* (010) YTe3 surface (Cmcm), terminated by 2 Te, with Y beneath: r²SCAN+rVV10 surface energy 0.2 J/m²